PBEsol on HSE06 geometries run on 3C-SiC in F-43m, substitutional Fe on the Si site (Fe(Si)), 3C polytype, charge +2, spin 1, about Td symmetry, nucleus: C with 1 Fe at 1.91 Å and 3 Si at 1.92 Å, 1.91 Å from the atom with the most spin, mean of 4 alike (remark: may be spin-contaminated) finished: carbon-13 contact hyperfine coupling = -6.91 MHz, dipolar part of the ¹³C hyperfine interaction, (A∥ − A_iso)/2 = -2.20 MHz, local spin population from Voronoi analysis = -0.003 electrons
r2SCAN on HSE06 geometries run on C in Fd-3m, Mg–vacancy pair (Mg(C)–V(C)), charge -3, spin 1/2, about Ci symmetry, nucleus: C with 4 C at 1.53 to 1.55 Å, 2.42 Å from the atom with the most spin, mean of 2 alike (remark: in a test radical the isotropic part was over 25% off the all-electron value) finished: carbon-13 contact hyperfine coupling = 11.7 MHz, dipolar part of the ¹³C hyperfine interaction, (A∥ − A_iso)/2 = 2.06 MHz